Q: What does ωB97M-V//r²SCAN+rVV10 give for Si(NMe2)4 adsorbed on α-cristobalite SiO2(101) with 4.9 single silanols per nm² (coverage 0.61 per nm², intact) (remark: the same calculation in r2SCAN+rVV10 missed its lab check)?
A: The E_ad (negative values indicate attraction to the surface) is -0.97 eV.